CsZr22Si16Te4 (Cmmm), (001) surface; r2SCAN; γ_surf 0.21 J/m²
Sc2Hf3B2C4 (P63/mmc), (10-17) surface; r2SCAN; γ_surf 2.83 J/m²